InSe(001) surface (Pnnm), slab thickness = 12.4 Å by PBEsol → mean distance to the nearest neighbour 2.659 Å, distance between the film's outermost nuclei 16.96 Å, shortest distance between two atoms 2.657 Å